Relaxed structures from a DFT study of an O vacancy in amorphous In-Ga-Zn oxide (In:Ga:Zn = 1:2:1)

They can include metastable forms and reference structures, such as a clean host or a free molecule. Learned potentials proposed many of the starting structures, and made any amorphous part.

A periodic cell (Ga36In18O98Zn18, charge +2), relaxed in r2SCAN:
170
Lattice="12.9293 0 0 0 12.9293 0 0 0 12.9293" pbc="T T T"
In 9.328 5.52 0.243
In 5.687 5.38 0.31
O 7.502 6.525 0.304
Zn 12.377 7.294 0.319
O 6.264 11.209 0.34
Ga 4.842 12.445 0.503
Ga 2.48 10.777 0.626
Ga 7.954 11.933 0.648
O 4.498 7.479 0.679
O 0.949 4.194 0.922
O 11.117 8.704 0.977
In 5.478 9.348 0.989
O 0.693 0.629 1.104
O 3.805 4.728 1.096
Ga 12.006 1.48 1.345
O 10.297 0.871 1.395
O 0.925 7.742 1.393
O 5.098 1.059 1.461
In 2.676 6.721 1.456
O 4.069 10.902 1.65
O 1.192 10.771 1.925
O 9.169 4.999 2.288
O 7.552 2.295 2.399
O 7.909 12.453 2.441
O 6.202 5.139 2.468
O 8.907 9.772 2.588
Ga 0.83 12.479 2.587
Ga 0.852 3.679 2.729
Ga 10.451 8.898 2.691
Zn 0.541 9.088 2.7
O 12.343 2.507 2.845
Zn 9.127 1.152 2.881
Ga 7.686 4.018 2.897
O 5.959 8.551 2.856
Ga 6.114 1.213 3.04
Zn 6.864 6.899 2.971
O 2.485 2.986 3.252
In 4.157 4.453 3.293
O 3.159 6.258 3.422
O 11.036 7.208 3.359
Zn 3.7 11.519 3.465
O 12.191 12.777 3.459
O 0.386 5.127 3.717
Ga 9.736 5.966 3.747
Ga 8.396 11.12 3.694
O 4.961 2.598 3.841
O 11.793 9.628 3.781
O 2.205 12.818 3.759
O 4.751 0.114 4.029
Ga 3.268 1.502 4.128
O 8.37 7.167 4.157
O 0.925 8.155 4.433
Ga 11.853 1.534 4.501
O 10.007 1.694 4.52
Ga 5.728 9.292 4.524
O 6.79 10.783 4.591
O 7.69 4.253 4.716
O 4.043 10.068 4.707
O 7.009 1.095 4.854
Ga 11.981 7.873 4.887
O 9.575 11.828 4.908
In 1.721 6.121 5.008
In 11.673 11.363 4.994
Zn 12.077 4.655 5.14
O 10.222 4.96 5.17
In 6.141 3.102 5.516
O 4.785 4.824 5.509
O 12.607 2.887 5.573
In 2.351 9.266 5.575
In 5.953 12.36 5.678
O 0.92 10.795 5.753
O 2.509 1.546 5.873
Ga 8.626 7.702 5.913
O 6.119 8.093 5.879
Zn 1.528 12.735 5.92
O 12.383 0.324 5.984
In 8.813 0.737 5.966
O 12.617 6.452 6.032
Zn 4.881 6.623 6.043
O 10.504 8.251 6.018
O 3.004 7.347 6.218
Ga 8.821 4.426 6.288
O 2.014 4.482 6.326
Ga 1.27 2.827 6.457
O 7.786 2.831 6.929
O 8.223 6.147 6.893
O 7.532 12.36 7.099
O 4.502 12.466 7.146
Zn 3.693 4.283 7.216
O 8.224 9.034 7.151
O 11.417 11.104 7.15
O 4.993 2.708 7.275
Ga 11.444 0.03 7.572
O 9.996 1.155 7.675
O 2.716 9.551 7.742
In 10.255 9.364 7.844
Ga 6.506 8.294 7.853
In 0.642 10.646 7.936
O 1.774 12.377 7.892
O 9.662 4.325 8.041
In 12.294 6.828 8.015
Ga 4.423 1.112 8.06
O 4.904 7.106 8.101
Zn 4.138 10.854 8.118
Ga 3.078 7.7 8.182
O 0.984 2.526 8.295
Ga 7.623 11.124 8.415
Ga 6.733 2.834 8.464
O 12.291 8.975 8.541
O 6.036 10.017 8.469
O 1.446 6.901 8.595
Ga 8.733 6.019 8.724
Ga 9.816 2.647 8.81
O 10.307 7.2 8.912
Ga 1.248 0.791 9.038
O 12.366 0.034 9.118
O 5.967 1.297 9.112
O 3.576 4.571 9.14
O 9.35 10.769 9.09
O 7.416 7.367 9.22
O 6.801 4.461 9.311
O 3.159 1.25 9.427
Zn 12.833 3.683 9.439
Zn 5.197 5.589 9.455
O 12.202 5.52 9.674
O 8.275 2.369 9.947
O 11.291 2.614 9.896
O 1.036 10.357 10.123
O 4 11.05 10.119
Zn 2.895 3.131 10.165
O 3.259 8.105 10.166
O 7.312 11.654 10.225
Ga 12.5 9.301 10.406
In 1.276 6.249 10.526
O 8.907 5.527 10.606
Ga 2.698 9.82 10.623
Zn 5.867 10.419 10.628
Ga 11.933 1.049 10.714
Ga 10.79 6.526 10.707
In 7.002 0.68 10.764
Ga 9.688 11.441 10.793
Zn 3.651 12.855 10.783
O 0.866 1.056 10.896
Ga 7.749 3.953 10.971
O 10.322 0.21 11.133
O 1.145 4.163 11.083
O 12.564 7.655 11.221
O 11.127 10.201 11.188
O 5.436 6.284 11.268
In 7.401 7.412 11.287
Ga 4.161 7.578 11.731
O 9.54 7.768 11.72
O 5.183 0.5 11.79
O 5.835 8.882 11.765
O 6.209 3.66 12.099
O 3.152 2.638 12.153
O 2.58 6.185 12.171
O 8.913 3.633 12.446
Zn 12.471 4.045 12.427
O 2.86 9.432 12.412
O 11.768 2.242 12.54
O 11.316 5.701 12.494
Ga 10.131 9.321 12.52
O 9.006 10.8 12.492
O 7.907 0.577 12.608
Zn 1.837 1.139 12.574
In 9.622 1.727 12.555
Ga 2.443 4.273 12.738
O 2.978 12.377 12.686
Zn 5.071 2.263 12.78

A periodic cell (Ga36In18O98Zn18, charge +2), relaxed in HSE06:
170
Lattice="12.9293 0 0 0 12.9293 0 0 0 12.9293" pbc="T T T"
In 9.326 5.475 0.243
In 5.697 5.381 0.307
O 7.52 6.482 0.256
Zn 12.373 7.311 0.325
O 6.268 11.209 0.353
Ga 4.855 12.453 0.507
Ga 2.487 10.801 0.627
Ga 7.962 11.929 0.63
O 4.483 7.508 0.676
O 0.954 4.191 0.93
O 11.099 8.704 0.977
In 5.475 9.359 0.995
O 0.68 0.62 1.099
O 3.815 4.748 1.093
Ga 12.011 1.495 1.335
O 10.304 0.904 1.387
O 0.929 7.728 1.406
O 5.111 1.062 1.464
In 2.686 6.73 1.451
O 4.076 10.917 1.645
O 1.203 10.776 1.926
O 9.159 4.999 2.288
O 7.535 2.304 2.419
O 7.96 12.423 2.419
O 6.201 5.155 2.47
O 8.902 9.73 2.632
Ga 0.818 12.478 2.583
Ga 0.854 3.684 2.737
Ga 10.46 8.895 2.699
Zn 0.553 9.087 2.704
O 12.361 2.495 2.846
Zn 9.114 1.146 2.864
Ga 7.674 4.027 2.907
O 5.952 8.561 2.858
Zn 6.851 6.909 3.026
Ga 6.085 1.25 3.057
O 2.49 2.995 3.247
In 4.152 4.462 3.293
O 3.137 6.245 3.414
O 11.033 7.208 3.375
Zn 3.698 11.533 3.466
O 12.189 12.763 3.466
O 0.382 5.118 3.737
Ga 9.738 5.959 3.745
Ga 8.392 11.107 3.692
O 2.196 12.824 3.746
O 11.799 9.627 3.785
O 4.952 2.62 3.855
O 4.736 0.138 4.042
Ga 3.248 1.508 4.131
O 8.377 7.15 4.182
O 0.925 8.153 4.446
Ga 11.844 1.525 4.495
O 10.002 1.667 4.511
Ga 5.715 9.307 4.524
O 6.767 10.804 4.576
O 7.678 4.256 4.721
O 4.018 10.057 4.686
O 7.002 1.1 4.86
Ga 11.989 7.868 4.894
O 9.569 11.81 4.911
In 1.715 6.118 5.009
In 11.66 11.358 4.994
Zn 12.073 4.652 5.163
O 10.213 4.945 5.161
In 6.135 3.116 5.524
O 4.784 4.834 5.511
O 12.592 2.874 5.577
In 2.35 9.259 5.583
In 5.955 12.376 5.675
O 0.917 10.775 5.768
O 2.48 1.546 5.859
Ga 8.67 7.69 5.924
O 6.091 8.111 5.88
Zn 1.506 12.73 5.915
O 12.369 0.312 5.975
In 8.813 0.717 5.95
O 10.523 8.262 6.028
O 12.614 6.455 6.054
Zn 4.861 6.635 6.057
O 2.978 7.343 6.23
Ga 8.815 4.426 6.288
O 2.007 4.474 6.311
Ga 1.255 2.827 6.454
O 7.771 2.846 6.927
O 8.241 6.147 6.897
O 8.238 9.014 7.149
O 11.415 11.104 7.149
O 7.537 12.348 7.085
Zn 3.684 4.27 7.209
O 4.523 12.464 7.151
O 4.992 2.693 7.267
Ga 11.44 0.029 7.564
O 9.989 1.148 7.655
O 2.725 9.549 7.738
Ga 6.517 8.287 7.844
In 10.256 9.376 7.845
In 0.646 10.643 7.932
O 1.754 12.377 7.886
O 9.655 4.315 8.035
In 12.306 6.844 8.031
Ga 4.435 1.107 8.066
O 4.898 7.11 8.104
Zn 4.157 10.845 8.118
Ga 3.078 7.706 8.196
O 0.986 2.531 8.293
Ga 7.622 11.136 8.421
Ga 6.733 2.833 8.464
O 12.285 8.984 8.541
O 6.054 10.007 8.466
O 1.447 6.921 8.633
Ga 8.752 6.022 8.722
Ga 9.808 2.637 8.796
O 10.317 7.201 8.908
Ga 1.249 0.796 9.027
O 12.364 0.049 9.103
O 5.969 1.303 9.117
O 3.585 4.554 9.13
O 9.346 10.768 9.1
O 7.414 7.351 9.216
O 6.789 4.442 9.33
O 3.163 1.239 9.421
Zn 12.823 3.686 9.443
Zn 5.193 5.584 9.462
O 12.2 5.532 9.674
O 8.275 2.359 9.936
O 11.285 2.606 9.877
O 1.042 10.344 10.105
O 4.005 11.049 10.117
Zn 2.893 3.127 10.163
O 3.281 8.123 10.177
O 7.287 11.662 10.21
Ga 12.508 9.296 10.403
In 1.258 6.249 10.545
O 8.919 5.521 10.594
Ga 2.701 9.828 10.624
Zn 5.87 10.399 10.615
Ga 11.941 1.055 10.697
Ga 10.776 6.526 10.708
In 7.004 0.675 10.757
Ga 9.728 11.436 10.795
Zn 3.672 12.853 10.785
O 0.868 1.053 10.882
Ga 7.752 3.945 10.965
O 10.35 0.202 11.135
O 1.135 4.175 11.085
O 12.567 7.657 11.226
O 11.146 10.196 11.195
O 5.431 6.285 11.279
In 7.407 7.4 11.275
Ga 4.178 7.589 11.73
O 9.534 7.785 11.687
O 5.198 0.508 11.796
O 5.857 8.876 11.777
O 6.228 3.665 12.121
O 3.145 2.655 12.154
O 2.569 6.185 12.175
O 8.933 3.61 12.419
Zn 12.473 4.056 12.436
O 2.845 9.462 12.41
In 9.638 1.713 12.539
O 11.775 2.25 12.533
O 11.297 5.708 12.498
Ga 10.129 9.313 12.51
O 9.019 10.799 12.478
O 7.932 0.563 12.58
Zn 1.827 1.139 12.569
Ga 2.443 4.285 12.745
O 2.991 12.395 12.69
Zn 5.066 2.27 12.776

A periodic cell (Ga36In18O99Zn18), relaxed in r2SCAN:
171
Lattice="12.9293 0 0 0 12.9293 0 0 0 12.9293" pbc="T T T"
O 7.438 6.311 0.048
In 5.666 5.28 0.304
Zn 12.412 7.335 0.273
O 6.235 11.226 0.313
In 9.346 5.613 0.468
Ga 4.813 12.461 0.512
Ga 2.419 10.825 0.611
Ga 7.942 11.917 0.649
O 4.425 7.491 0.657
O 0.889 4.138 0.899
O 11.376 8.943 0.911
In 5.353 9.364 0.901
O 0.653 0.617 1.095
O 3.703 4.757 1.056
Ga 11.986 1.504 1.342
O 10.281 0.902 1.409
O 0.94 7.722 1.408
O 5.036 1.07 1.484
In 2.672 6.694 1.509
O 4.023 10.947 1.619
O 9.342 7.278 1.775
O 1.166 10.782 1.933
O 6.104 4.807 2.33
O 9.255 4.668 2.372
O 7.97 12.367 2.443
O 7.515 2.201 2.456
Ga 10.508 8.647 2.546
Zn 7.786 8.017 2.61
Ga 0.786 12.482 2.591
Ga 0.866 3.648 2.714
Zn 0.488 9.084 2.682
O 6.037 8.685 2.752
O 8.983 9.693 2.754
Zn 9.104 1.134 2.902
O 12.359 2.474 2.866
Ga 7.638 3.968 2.911
Ga 6.05 1.215 3.082
O 2.503 2.955 3.192
In 4.214 4.426 3.263
O 11.247 7.097 3.436
Zn 3.659 11.508 3.449
O 3.194 6.219 3.458
O 12.158 12.752 3.479
Ga 9.722 6.019 3.57
O 0.436 5.08 3.72
O 2.179 12.816 3.747
O 11.762 9.571 3.778
Ga 8.433 11.104 3.752
O 4.903 2.544 3.934
O 4.736 0.063 4.039
Ga 3.232 1.495 4.136
O 8.432 7.185 4.279
O 0.981 8.154 4.419
Ga 11.827 1.523 4.521
O 9.987 1.686 4.542
Ga 5.733 9.27 4.478
O 4.033 10.029 4.629
O 6.812 10.756 4.628
O 7.654 4.177 4.744
O 6.976 1.062 4.897
Ga 12.049 7.865 4.91
In 1.74 6.089 5.021
In 11.657 11.306 4.988
O 9.577 11.839 4.971
Zn 12.022 4.681 5.066
O 10.189 5.055 5.113
O 12.549 2.905 5.583
In 6.123 3.074 5.57
O 4.78 4.802 5.551
In 2.376 9.244 5.567
In 5.941 12.324 5.691
O 0.931 10.778 5.755
O 2.447 1.537 5.861
O 6.011 8.157 5.908
Zn 1.489 12.727 5.921
O 12.369 0.311 5.99
In 8.783 0.76 5.999
O 12.686 6.416 6.038
Zn 4.904 6.61 6.015
Ga 8.812 7.641 5.974
Ga 8.838 4.427 6.223
O 3.01 7.327 6.228
O 10.653 8.214 6.152
O 2.011 4.45 6.334
Ga 1.217 2.828 6.456
O 8.212 6.119 6.9
O 7.787 2.787 6.97
O 8.271 8.99 7.134
O 7.51 12.367 7.127
Zn 3.688 4.27 7.217
O 11.423 11.089 7.161
O 4.493 12.448 7.17
O 4.972 2.686 7.313
Ga 11.433 0.007 7.577
O 9.987 1.127 7.698
O 2.74 9.55 7.736
Ga 6.53 8.297 7.809
In 10.259 9.375 7.917
In 0.664 10.624 7.931
O 1.732 12.389 7.895
O 9.704 4.3 7.964
In 12.259 6.851 7.986
Ga 4.428 1.093 8.093
O 4.905 7.099 8.11
Zn 4.188 10.814 8.135
Ga 3.083 7.681 8.175
O 0.949 2.522 8.297
Ga 6.752 2.832 8.511
O 6.073 10.017 8.483
Ga 7.61 11.172 8.467
O 1.432 6.91 8.57
O 12.314 8.991 8.567
Ga 8.733 6 8.694
Ga 9.804 2.653 8.788
O 10.3 7.226 8.891
Ga 1.209 0.793 9.049
O 12.327 0.044 9.14
O 5.965 1.294 9.145
O 3.555 4.562 9.134
O 9.334 10.804 9.117
O 7.413 7.362 9.195
O 6.818 4.478 9.318
O 3.135 1.241 9.433
Zn 12.799 3.699 9.425
Zn 5.191 5.578 9.429
O 12.174 5.538 9.653
O 11.265 2.63 9.896
O 8.281 2.392 9.964
O 1.061 10.394 10.129
O 4.022 11.055 10.126
Zn 2.875 3.131 10.16
O 3.236 8.113 10.165
O 7.301 11.7 10.267
Ga 12.525 9.333 10.421
O 8.983 5.503 10.504
In 1.216 6.257 10.492
Ga 2.715 9.827 10.627
Ga 11.894 1.074 10.731
Ga 10.715 6.5 10.711
Zn 5.886 10.437 10.676
In 6.988 0.733 10.82
Ga 9.688 11.46 10.829
Zn 3.625 12.853 10.79
O 0.831 1.07 10.901
Ga 7.791 4.006 11.009
O 1.106 4.164 11.067
O 10.289 0.237 11.174
In 7.366 7.401 11.244
O 12.604 7.689 11.211
O 11.135 10.236 11.165
O 5.34 6.228 11.253
Ga 4.062 7.468 11.723
O 9.534 7.822 11.657
O 5.837 8.867 11.747
O 5.152 0.503 11.803
O 6.207 3.567 12.032
O 3.117 2.649 12.144
O 2.5 6.203 12.141
Zn 12.396 4.081 12.415
O 2.851 9.484 12.42
O 11.745 2.256 12.537
O 8.963 3.724 12.464
O 11.311 5.746 12.482
Ga 10.181 9.309 12.519
O 9.014 10.783 12.516
Zn 1.799 1.17 12.578
In 9.582 1.792 12.597
O 7.896 0.589 12.652
Ga 2.37 4.288 12.706
O 2.932 12.412 12.67
Zn 5.025 2.263 12.793

A periodic cell (Ga36In18O98Zn18, charge +2), relaxed in r2SCAN:
170
Lattice="12.9293 0 0 0 12.9293 0 0 0 12.9293" pbc="T T T"
O 7.952 0.638 0.031
Zn 5.071 2.255 0.003
O 9.082 10.72 0.024
O 7.43 6.346 0.11
O 6.268 11.264 0.184
Zn 12.604 7.542 0.319
Ga 4.817 12.46 0.442
In 5.658 5.393 0.452
In 9.401 5.892 0.568
O 4.49 7.447 0.644
Ga 2.451 10.84 0.563
O 0.944 4.069 0.74
In 5.341 9.384 0.739
O 11.525 9.08 0.897
Ga 7.92 11.89 0.857
O 0.658 0.674 1.089
O 3.677 4.754 1.079
Ga 12.033 1.625 1.238
O 9.308 7.884 1.319
O 5.12 0.988 1.512
O 10.361 0.989 1.506
In 2.756 6.691 1.534
O 1.11 7.804 1.497
O 4.065 10.974 1.55
O 1.191 10.883 1.889
O 7.561 2.312 2.448
O 9.202 4.908 2.444
O 6.072 4.9 2.476
Ga 10.576 8.799 2.504
O 6.153 8.881 2.544
Ga 0.902 3.703 2.592
Zn 7.872 8.126 2.575
Ga 0.845 12.562 2.568
Zn 0.657 9.179 2.699
O 7.935 12.375 2.658
O 12.337 2.587 2.777
Zn 9.058 1.161 2.9
Ga 7.63 4.069 2.989
Ga 6.169 1.165 3.077
O 9.051 9.699 3.053
O 2.461 2.91 3.205
In 4.155 4.313 3.197
O 11.095 7.172 3.439
Zn 3.768 11.478 3.398
O 3.286 6.207 3.56
O 11.906 9.613 3.634
O 0.389 5.024 3.718
O 2.296 12.828 3.655
O 4.931 2.495 3.845
Ga 9.796 5.928 3.862
O 12.526 12.896 3.945
Ga 8.38 11.072 3.982
O 4.79 0.035 4.055
Ga 3.341 1.451 4.054
O 8.381 7.054 4.153
Ga 5.66 9.334 4.249
Ga 11.787 1.685 4.318
O 1.021 8.153 4.441
O 3.894 9.831 4.366
O 10.011 1.454 4.576
O 6.703 10.765 4.719
O 7.026 1.115 4.847
Ga 12.084 7.918 4.832
O 7.659 4.083 4.855
In 1.621 6.12 5.006
In 11.786 11.183 4.951
Zn 4.631 6.588 5.142
Zn 12.088 4.599 5.24
O 10.201 4.854 5.288
O 5.989 7.856 5.282
O 9.692 11.387 5.259
O 4.723 4.688 5.508
O 12.563 2.693 5.625
In 6.01 3.015 5.591
O 0.958 10.788 5.643
Zn 1.58 12.578 5.604
In 2.412 9.21 5.651
Ga 7.731 7.45 5.778
In 5.916 12.431 5.792
O 2.495 1.413 5.872
O 12.576 6.411 5.982
In 8.698 1.088 6.151
O 1.947 4.403 6.25
O 3.057 7.216 6.22
O 11.177 8.668 6.262
Ga 8.718 4.419 6.383
Ga 1.254 2.763 6.486
O 8.063 8.958 6.808
O 4.252 11.94 6.938
O 7.676 12.374 6.899
O 4.967 1.701 7
O 8.034 6.079 6.982
In 9.846 10.08 7.016
O 11.763 11.645 6.992
Zn 3.564 4.876 7.089
O 7.499 2.765 7.164
Ga 3.485 0.607 7.478
O 2.46 9.503 7.748
O 1.652 12.623 7.722
In 12.169 7.386 7.83
O 9.911 1.274 7.866
In 0.667 10.729 7.944
O 4.933 8.561 7.964
O 9.503 4.302 8.11
Zn 4.348 10.431 8.148
Ga 3.22 7.613 8.185
Ga 6.739 8.782 8.159
Ga 10.901 12.689 8.232
O 0.964 2.499 8.276
Ga 6.174 2.141 8.376
O 1.232 6.964 8.468
O 3.981 5.891 8.57
O 12.118 9.361 8.63
O 9.578 11.403 8.641
Ga 8.791 6.104 8.737
Ga 7.708 11.931 8.681
O 6.518 10.508 8.798
Ga 9.753 2.743 9.04
O 6.579 0.529 9.122
Ga 1.107 0.834 9.125
O 10.569 6.711 9.099
O 7.75 7.72 9.249
O 3.145 1.075 9.311
O 12.288 12.927 9.375
O 5.241 3.281 9.46
Zn 5.414 5.199 9.648
Zn 0.192 3.621 9.678
O 11.363 2.678 9.889
O 7.633 5.311 10.087
O 4.098 10.912 10.105
Zn 3.441 2.889 10.177
O 3.078 8.034 10.188
O 1.041 10.516 10.223
O 8.401 2.415 10.408
In 1.386 6.33 10.399
Ga 12.383 9.545 10.444
O 2.021 4.19 10.599
O 12.468 5.206 10.626
Ga 2.683 9.814 10.62
O 7.908 11.73 10.644
Zn 3.819 12.742 10.621
Zn 6.157 10.505 10.76
Ga 11.886 1.19 10.878
O 0.827 1.32 10.937
Ga 11.154 6.638 10.913
In 7.146 0.754 11.081
In 7.298 7.285 11.217
O 12.65 7.847 11.177
O 10.836 10.112 11.231
Ga 7.765 3.957 11.324
O 5.268 6.158 11.304
Ga 9.662 11.525 11.31
O 10.354 0.3 11.426
O 9.577 7.537 11.616
Ga 3.991 7.423 11.72
O 5.873 8.843 11.668
O 5.201 0.548 11.755
O 2.432 6.261 12.233
O 3.251 2.573 12.259
O 6.278 3.594 12.345
O 2.935 9.464 12.423
Zn 1.901 1.158 12.549
O 11.714 2.43 12.541
O 9.201 3.995 12.488
Ga 2.456 4.279 12.542
Zn 12.277 4.31 12.457
O 2.972 12.4 12.576
In 9.562 1.945 12.721
Ga 10.012 9.043 12.724
O 11.404 6.002 12.848

A periodic cell (Ga36In18O98Zn18, charge +2), relaxed in HSE06:
170
Lattice="12.9293 0 0 0 12.9293 0 0 0 12.9293" pbc="T T T"
O 7.979 0.634 0.015
O 9.094 10.722 0.028
O 7.441 6.314 0.091
O 6.283 11.277 0.205
Zn 12.603 7.542 0.314
In 5.661 5.396 0.444
Ga 4.837 12.466 0.444
In 9.399 5.879 0.578
O 4.474 7.464 0.627
Ga 2.469 10.852 0.565
In 5.356 9.388 0.726
O 0.941 4.08 0.754
O 11.518 9.07 0.907
Ga 7.935 11.898 0.859
O 0.647 0.661 1.094
O 3.676 4.776 1.067
Ga 12.036 1.63 1.239
O 9.308 7.867 1.314
O 5.13 0.995 1.507
O 10.36 1.026 1.513
In 2.762 6.697 1.534
O 1.107 7.778 1.504
O 4.082 10.975 1.544
O 1.215 10.884 1.896
O 7.548 2.314 2.473
O 6.055 4.89 2.464
O 9.181 4.916 2.454
Ga 10.572 8.782 2.508
O 6.147 8.87 2.529
Ga 0.891 3.707 2.605
Zn 7.871 8.113 2.576
Ga 0.838 12.556 2.573
Zn 0.65 9.171 2.688
O 7.983 12.358 2.656
O 12.347 2.568 2.79
Zn 9.05 1.16 2.908
Ga 7.613 4.073 2.998
O 9.05 9.673 3.049
Ga 6.137 1.201 3.087
O 2.457 2.921 3.204
In 4.144 4.316 3.185
Zn 3.758 11.486 3.389
O 11.081 7.171 3.462
O 3.265 6.193 3.55
O 11.906 9.601 3.639
O 0.377 5.016 3.737
O 2.283 12.837 3.662
O 4.905 2.507 3.858
Ga 9.783 5.927 3.871
O 12.511 12.88 3.941
Ga 8.394 11.056 3.967
O 4.776 0.048 4.053
Ga 3.319 1.46 4.065
O 8.37 7.047 4.163
Ga 5.657 9.333 4.229
Ga 11.775 1.669 4.325
O 1.015 8.145 4.449
O 3.898 9.844 4.375
O 10.001 1.437 4.596
O 6.707 10.761 4.693
Ga 12.08 7.918 4.843
O 6.997 1.127 4.855
O 7.638 4.083 4.863
In 1.604 6.117 5.009
In 11.801 11.166 4.955
Zn 4.611 6.588 5.13
O 9.71 11.336 5.241
Zn 12.075 4.596 5.261
O 10.185 4.845 5.287
O 5.974 7.852 5.256
O 4.714 4.692 5.505
O 12.556 2.681 5.627
In 5.989 3.025 5.599
In 2.413 9.199 5.64
O 0.974 10.775 5.639
Zn 1.58 12.571 5.618
Ga 7.701 7.435 5.778
In 5.922 12.415 5.761
O 2.486 1.416 5.878
O 12.567 6.417 5.997
In 8.668 1.12 6.161
O 3.043 7.212 6.215
O 1.925 4.407 6.255
O 11.184 8.677 6.277
Ga 8.704 4.426 6.385
Ga 1.243 2.764 6.488
O 8.043 8.938 6.804
O 4.287 11.97 6.949
O 7.669 12.386 6.874
O 4.938 1.759 7.024
O 8.026 6.077 6.987
In 9.81 10.06 6.972
O 11.809 11.671 6.969
Zn 3.551 4.883 7.079
O 7.481 2.772 7.161
Ga 3.493 0.62 7.482
O 2.469 9.5 7.728
O 1.667 12.612 7.727
In 12.171 7.392 7.84
O 9.896 1.267 7.866
In 0.682 10.721 7.933
O 4.938 8.571 7.959
O 9.485 4.293 8.11
Zn 4.351 10.439 8.147
Ga 3.226 7.619 8.185
Ga 6.739 8.781 8.17
Ga 10.905 12.682 8.196
O 0.965 2.491 8.276
Ga 6.164 2.152 8.385
O 1.227 6.969 8.483
O 3.981 5.901 8.559
O 12.158 9.356 8.631
O 9.581 11.391 8.565
Ga 8.789 6.098 8.742
Ga 7.725 11.937 8.656
O 6.544 10.511 8.799
Ga 9.749 2.737 9.04
O 6.615 0.545 9.114
Ga 1.103 0.825 9.116
O 10.571 6.702 9.097
O 7.735 7.702 9.249
O 3.145 1.067 9.314
O 12.274 0.016 9.354
O 5.241 3.287 9.481
Zn 0.185 3.617 9.677
Zn 5.404 5.207 9.654
O 11.357 2.679 9.89
O 7.65 5.311 10.103
O 4.109 10.909 10.104
Zn 3.434 2.879 10.185
O 3.085 8.04 10.192
O 1.054 10.514 10.217
O 8.408 2.42 10.42
In 1.373 6.317 10.394
Ga 12.397 9.55 10.441
O 2.014 4.189 10.609
O 12.467 5.211 10.629
Ga 2.695 9.819 10.622
O 7.958 11.745 10.621
Zn 3.839 12.738 10.622
Zn 6.207 10.504 10.754
Ga 11.89 1.19 10.865
O 0.826 1.296 10.928
Ga 11.151 6.648 10.913
In 7.172 0.746 11.072
In 7.314 7.287 11.223
O 12.645 7.85 11.177
O 10.857 10.125 11.237
Ga 7.769 3.959 11.339
O 5.27 6.176 11.308
Ga 9.688 11.534 11.34
O 10.382 0.301 11.452
O 9.58 7.559 11.607
O 5.231 0.546 11.75
Ga 3.954 7.389 11.721
O 5.966 8.869 11.698
O 2.415 6.256 12.221
O 3.241 2.573 12.268
O 6.274 3.607 12.348
O 2.931 9.479 12.422
Zn 1.893 1.145 12.547
O 11.726 2.434 12.544
O 9.196 3.979 12.509
Ga 2.445 4.274 12.548
Zn 12.273 4.318 12.464
O 2.993 12.409 12.583
In 9.579 1.945 12.72
Ga 10.016 9.043 12.725
O 11.384 6.005 12.839
Zn 5.071 2.253 12.915
